{"compound": "amorphous InGaZnO4 (cooled at 3 K/ps)", "system": "O atom (neighbours Ga at 1.88 Å (which has 4 O), Ga at 2.00 Å (3 O), Zn at 2.08 Å (4 O), Zn at 2.30 Å (4 O); 2.47 Å from the defect) at an O vacancy (charge 0; the missing O was bonded to 2 Ga and 2 Zn; nearest metals Ga at 1.5 Å, Zn at 1.8 Å, Zn at 1.9 Å, Ga at 2.4 Å and Zn at 3.5 Å), 1 eV broadening, energy scale calibrated to ZnO's measured peak", "method": "LAK with a full core hole on r2SCAN geometries", "remark": "such values missed their lab check; a learned potential made the glass", "O K-edge absorption threshold (taken at a cross-section of 0.25 Mb) [eV]": 532.41, "center of gravity of the O K-edge absorption from 528 to 548 eV [eV]": 538.23, "energy of the absorption maximum in the single-peaked O K-edge spectrum [eV]": 535.8}